First-principles data

Crystal; Space group; Theory; Result; lab value
CsCl-type CsI; -; DFT-r2SCAN; "D_calc 4.40 g/cm3; cohesive energy E_c 2.75 eV atom⁻¹"; density 4.51 g/cm³ (298 K, unactivated), cohesive energy 128.3 kcal/mol, or 2.782 eV per atom (298 K)
KO₆SbTe; Imma; DFT-r2SCAN; "D_calc 4.88 g/cm3; energy relative to competing phases -79 meV per atom; cohesive energy E_c 4.02 eV atom⁻¹"; -